Simulation summary

formula & method & remark & mixing energy relative to InSb and GaSb in the F-43m structure [meV atom⁻¹] \\
\hline
CuAu-ordered In0.5Ga0.5Sb & HSE & doubtful: it includes the strain energy of another functional's geometry & 17.14 \\